Computed values

crystal  space group  case  theory  CBM depth below vacuum [eV]  experiment
triclinic Mo₂RuTe₄(001) slab  P-1, no. 2  14.1 Å thick film  GGA-PBEsol  4.7  -
tetragonal gallium antimonide(001) slab  P4₂/mnm, no. 136  8.7 Å thick film  vdW-DF-cx  4.0  GaSb (F-43m): electron affinity = 4.06 eV (approximate value)
tetragonal Cs₂CaCl₂I₂(100) slab  I4/mmm, no. 139  8.1 Å thick film  HSE03  1.5  -
monoclinic ordered In₀.₄Al₀.₆P₀.₂As₀.₈(010) slab  Cm, no. 8  6.1 Å thick film  GGA-PBEsol  4.9  -
monoclinic Sr₅CaO₆(010) slab  C2/m, no. 12  10.8 Å thick film  r²SCAN  0.9  -
AlBiO4  Cmmm  (100) surface, 6.5 Å film  HSE  7.4  -
orthorhombic ordered Cd₀.₂Zn₀.₈S₀.₄Se₀.₆(100) slab  Imm2, no. 44  5.9 Å thick film  r2SCAN+D3(BJ)-ATM  3.7  -
hexagonal americium(III) chloride(0001) slab  P6₃/m, no. 176  6.2 Å thick film  r²SCAN  6.2  -